{"compound": "Ti2Nb2CN3", "space_group": "C2/m", "method": "r²SCAN", "volume [Å3/atom]": 10.3}
{"compound": "Zr2SSe3", "space_group": "Pmn21", "system": "nanosheet, 2 ML", "method": "rVV10", "calculated band gap [eV]": 0.46}
{"compound": "Hf2Zr7", "space_group": "P-62m", "system": "Ti substituting for Hf, 1 in 6", "method": "PET-OMat-S (machine-learned potential)", "substitution energy [eV]": 0.05}
{"compound": "CaInF6", "space_group": "Fm-3m", "system": "(001) face, film 17.2 angstroms in thickness", "method": "GGA-PBEsol", "workfunction [eV]": 9.70}